Computed values

| Formula | Symmetry | Theory | Remark | ΔE_mix vs. Fm-3m Cs2LiLaCl6 and Fm-3m K2LiLaCl6 [meV per atom] |
|---|---|---|---|---|
| CsK3Li2La2Cl12 | P-4m2 | PET-OMat-S (machine-learned potential) | doubtful: the cell and its end members may not have kept one structure | 0.506 |